Computed values

OFR2 run on Ti3RuRh2 (space group P4/mmm) finished: density of states within about 0.4 eV of the Fermi level = 1.096 states/eV per atom
DFT-HSE06 run on Mo₂WSe₂Te₄ (space group P6̄m2) finished: theoretical smallest direct gap = 0.901 eV